Simulation summary

compound, functional, remark, "log10 of the site-normalized backward rate constant in s⁻¹ at unit coverages, 300 °C", log10 of the reaction probability per gas-surface collision at 300 °C
"F-transfer step from adsorbed Al(CH3)2F to the Mo(110) surface, Al(CH3)2F* → Al(CH3)2* + F*", harmonic transition-state theory on r²SCAN+rVV10//rev-vdW-DF2, the same calculation in rev-vdW-DF2 missed its lab check on barriers, 11.2, 0.0